Computed values

wurtzite ZnO(0001) thin-film capacitor with its top and bottom Ta(110) electrodes shorted together, thickness 8 cation planes, bcc Ta lattice-matched to the film, single-domain; LDA on r2SCAN+rVV10 geometries (remark: not checked against measurements; an electrode reconstructed; an interface reacted; a band edge is near the Fermi level in r2SCAN+rVV10, so carriers may spill into the film); out-of-plane electric field in the film (negative when opposite to the polarization): 2.8 MV/cm
adsorbed Si₂H₆ on Ru(10-15) with preadsorbed O at 8.9 atoms/nm², surface cell area 1.35 nm²; rev-vdW-DF2 (remark: this method missed its lab check on clean surfaces; it may split as it lands; the search may have missed a lower arrangement of the layer); adsorbate binding energy (negative = attractive): -1.15 eV
(0001) surface of β-Si₃N₄ with 6.0 NH₂ nm⁻² and 6.0 NH nm⁻², etch step (*N)2(*NH)SiF + HF(g) → (*N)(*NH)SiF2 + *NH (HF breaking the Si-N back bond (to *N)), 1.50 nm² surface cell; ωB97M-V//r2SCAN+rVV10 (remark: not checked against measurements); adsorption energy of the reactant in the initial state, negative when bound: -0.66 eV; reaction energy relative to the separated reactants: 0.09 eV; reaction energy relative to the separated reactants, at the most favorable site found: -0.16 eV
α-AlF₃(11-20) surface, ligand transfer F* + SiCl4 → Cl* + SiFCl3, which hands Cl to a top Al atom (originally bonded to 5 F), 1.39 nm² surface cell; r2SCAN+rVV10 (remark: this method missed its lab check on barriers; a more strongly bound state lies off this path); overall energy barrier, desorption included (largest energy rise from any state to any later state): 0.60 eV
scission of Si₃H₈* into SiH₃SiH₂* and SiH₃* on Si-terminated MoSi₂ (112) in its tetragonal form, precovered with 1.8 C₆H₆ per nm², surface cell area 1.65 nm²; RPBE//rev-vdW-DF2 (remark: only an estimate, as no saddle converged; the reactant is unbound in this method, so this means little); forward barrier Ea,fwd, referenced to the adsorbed reactant: 0.88 eV
ZrO₂(-111) (monoclinic), bare then modified, O ⟶ 2 F at 10.5 nm⁻², recoil ejection of ZrF from the surface, E_kick = 19.78 eV away from the surface along its normal, on ZrF as a whole incl. bridging ligands, single run, 3 Zr-O, 4 Zr-F and 1 F-Zr anchoring bonds, Zr 4.33 Å below the topmost atom, 1.33 nm² cell, 0 K, fragment tracked as kicked atoms with attached ligands, dissociated ones removed; r2SCAN molecular dynamics (remark: may be off, as the trajectory didn't conserve energy well); magnetization inside the outgoing fragment's atomic spheres at 9.06 fs: 0.00 μB; magnetization inside the outgoing fragment's atomic spheres at 19.05 fs: 0.00 μB; magnetization inside the outgoing fragment's atomic spheres at 30.03 fs: 0.00 μB; magnetization inside the outgoing fragment's atomic spheres at 41.61 fs: 0.00 μB; magnetization inside the outgoing fragment's atomic spheres at 54.76 fs: 0.00 μB; magnetization inside the outgoing fragment's atomic spheres at 68.85 fs: 0.00 μB
a free-standing (100) film of 6 cation layers cut from polar orthorhombic (Pca21) Hf0.5Zr0.5O2, polar axis c, Hf and Zr in alternate planes, 1×2 cell, bare, doped with 2 Ga for Hf and 1 O vacancy per 51 Å² cell, dopants in the outermost cation layer at the face with the lower vacuum level before doping; r2SCAN+rVV10 (remark: this method missed its lab check; the doped film is only metastable; the doped film is only metastable with the dopants in the middle); Ga segregation energy from the middle of the slab, negative values favourable: -1.333 eV per Ga
entrance-channel complex of the gas-phase HfH₂Cl₂ + AlH₃ → HfH₃Cl + AlH₂Cl exchange reaction, S = 0; ωB97X-D3(BJ); Mayer bond order of the extra hydrogen–aluminum bond connecting the two reactant fragments: 0.63; Σq_Hirshfeld (atoms of reactant 1): -0.12 e
thermal ALD of Ir on Ir(100) using sequential pulses of Ir(EtCp)(CHD), O₂ and H₂, doses: 10 Pa for 2 s then 100 Pa for 10 s then 100 Pa for 10 s, with 5 s purges, chd: 1,3-cyclohexadiene; a mean-field microkinetic model on optB88-vdW//rev-vdW-DF2 (worse than guessing on published processes) (remark: this model missed its lab check; the model has no sink for the precursor's carbon, so any that stays limits growth; no sign that the precursor is stable; near this end, the outcome rests on a by-product's vapour pressure, which is very unsure; near this end, etching may be this functional's error); ALD process window, max. temperature (50–400 °C scanned): 375 °C
HfO₂ with the monoclinic P21/c structure and dual cation substitution by Y (3.12%) and P (3.12%), fully relaxed, single Hf₃₀YPO₆₄ SQS; HSE06 on r2SCAN+rVV10 geometries (remark: not checked against measurements); calculated bandgap (counting any defect levels): 5.8 eV
gas-phase dissociation Ge(allyl)Me3 → Ge(allyl)Me2 + CH3; CCSD(T)//ωB97X-D3(BJ) (remark: not checked against measurements); bond dissociation energy at 0 K: 3.45 eV
bare HfO₂(-111) in the monoclinic phase, reaction HfCp(NMe2)3 → Hf(C5H5)(NMe2)2* + NMe2* (dissociative adsorption), 1.31 nm² surface cell; rev-vdW-DF2//r2SCAN+rVV10 (remark: r2SCAN+rVV10 missed its lab check on barriers; a higher saddle may lie on the way; the saddle covers only a later part of the step; the saddle covers only part of the step; the saddle may be that of another motion); ΔE‡_rev: 0.81 eV
amorphous In-Zn oxide (In:Zn = 5:1), In atom (bonded to 6 O; to 5 O without the defect; 2.77 Å from the defect) at interstitial H (charge -1; as a hydroxyl; nearest metals In at 2.5 Å, In at 2.6 Å, In at 2.6 Å, In at 2.8 Å and In at 2.9 Å); DFT-r2SCAN (remark: such values missed their lab check, which had only other elements; a learned potential made the glass; it may ionize in a larger cell; metals trap two of the electrons, and in HSE06 such forms are almost never as stable as charge +1; the sign means little, as η is near 1); nuclear quadrupole interaction constant C_Q(¹¹⁵In): 337 MHz; asymmetry parameter η of the electric field gradient tensor: 0.98
Si0.5Ge0.5(100)-(2×1), with one Cl on each dimer atom, etch step (*Si)SiCl3 + *Ge-Cl → *Si-*Ge + SiCl4(g), where the two that stay were already bonded before the step (SiCl4 leaving, with a neighbour's Cl; once the site has reacted with 2 HCl), at the Si that starts bonded to Cl at 2.04, Cl at 2.04, Cl at 2.04 and Si at 2.38 Å, whose 2.38 Å bond breaks, 1.22 nm² cell; transition-state theory on RPBE//r2SCAN+rVV10 (remark: r2SCAN+rVV10 missed its lab check on barriers; includes the strain of a crowded layer; one random arrangement of the alloy); log (base 10) of the elementary rate constant for barrier crossing, in 1/s, at a temperature of 25 °C: 0.8; log (base 10) of the elementary rate constant for barrier crossing, in 1/s, at a temperature of 250 °C: 6.1; log (base 10) of the elementary rate constant for barrier crossing, in 1/s, at a temperature of 600 °C: 9.0
α-cristobalite SiO2(101) with 4.9 single silanols per nm², etch step (*CH2)SiF3 + HF(g) + NH3(g) → *CH3 + NH3(g) + SiF4(g) (HF breaking the last Si-C back bond, with NH3 as the proton's relay), 1.63 nm² cell; r2SCAN+rVV10; E_HOMO − E_vac of the slab before reaction: -8.29 eV; vacuum-referenced lowest unoccupied eigenvalue of the slab prior to the step: -1.57 eV; vacuum-aligned highest occupied level of the product slab, free of gaseous products: -8.14 eV; E_LUMO − E_vac of the slab (after the step, any gaseous product desorbed): -1.48 eV
CSi in P6₃mc, interstitial Al at the core of the basal 30° Shockley partial dislocation with C core atoms, 4H polytype, Burgers vector 1/3⟨1-100⟩, line along ⟨11-20⟩, glide plane (0001), core structure: glide set, with its core atoms paired along the line, one defect per 12.3 Å of line; HSE06 on r2SCAN geometries (remark: not checked against measurements); thermodynamically stable defect charge state at the core, midgap Fermi level: 1 e; thermodynamically stable defect charge state in bulk, midgap Fermi level: 3 e; core-site defect level (+1/-1) above bulk Ev: 2.00 eV; ε(+3/+1) − E_VBM in the bulk: 2.18 eV